Simulation summary

ThNi<sub>5</sub>Si<sub>3</sub> [Pnma, No. 62] was studied in DFT-r2SCAN, where its crystallographic density D<sub>x</sub> equals 8.44 g/cm3, its E<sub>hull</sub> (compound itself excluded from the hull) equals 15 meV atom⁻¹, its cohesive energy of the solid equals 5.48 eV atom⁻¹ and its density of states at the Fermi level equals 0.52 per eV per atom. Within DFT-r2SCAN, the (116) surface of CaPd2Cu [I4/mmm] is found to have a vacuum work function of 3.27 eV.